the first transition state in the aqueous cleavage of the Ga-O bond of Ga(OH)2(H2O)-OSi(OH)3 (a cluster model of a silicate of Ga) by F⁻ (3 further explicit waters, etchant at 1 mol/L, a path on which the metal first binds the new group; at this point: Ga-F forms) was studied in B3LYP-D4/C-PCM, where its distance between the central Ga and the leaving O equals 1.840 Å, its magnitude of the imaginary frequency ν‡ equals 88 cm⁻¹, its interatomic distance r(Ga-F) for the developing bond equals 2.744 Å and its bond angle between the attacking and departing groups equals 86 deg.